Computed values

We ran rev-vdW-DF2 on Rh substituting for one Si atom at a depth of 2.7 Å in Si-terminated IrSi(011) (b < a < c setting) (remark: a whole plane shifted sideways, so it may depend on the slab's size) and found that its Rh height above the topmost atoms of the clean surface is -2.53 Å, its displacement Δr of Rh from its nominal lattice site is 0.19 Å, its d_min(Rh–Ir) is 2.52 Å, its d_min(Rh–Si) is 2.69 Å, its Rh Bader charge is 0.05 e and its maximum atomic displacement d_max in the host is 0.54 Å.
We ran rev-vdW-DF2 on Rh in place of one Si atom in the top plane of the Co/Si-terminated CoSi(100) surface and found that its Rh height above the topmost atoms of the clean surface is 0.19 Å, its displacement Δr of Rh from its nominal lattice site is 0.27 Å, its d_min(Rh–Co) is 2.44 Å, its d_min(Rh–Si) is 2.57 Å, its Rh Bader charge is -0.31 e and its maximum atomic displacement d_max in the host is 0.13 Å.